Crystal; System; Theory; Near-Fermi-level density of states (DOS, window half-width ≈ 0.2 eV) [states/eV per atom]; Average in-plane normal stress (+ tensile, − compressive) [GPa]
2H-NbSe₂; under biaxial strain of +3% in the (0001) plane; GFN1-xTB (tight binding); 1.621; 2.825